Calculated properties

Within DFT (r2SCAN), Li2ZnGeTe4 (space group I-42m) is found to have a lowest zone-center optical phonon frequency (negative if imaginary) of 52.11 1/cm. SnCl3 (space group C2/m) (at 6 GPa) was studied in rVV10 (remark: doubtful: the cells may differ in a second way, such as a distortion that only some of them made, so their differences needn't come from the stated change), where its lowest zone-center optical phonon frequency (negative if imaginary) equals -28.93 1/cm. orthorhombic Nb2W2C3 (space group Imm2) was studied in DFT (PBEsol), where its lowest zone-center optical phonon frequency (negative if imaginary) equals 74.97 1/cm. Within DFT (PBEsol), orthorhombic Rb2PdSe2 (space group Immm) (using the Cs2PdSe2 cell parameters) is found to have a lowest zone-center optical phonon frequency (negative if imaginary) of 42.89 1/cm.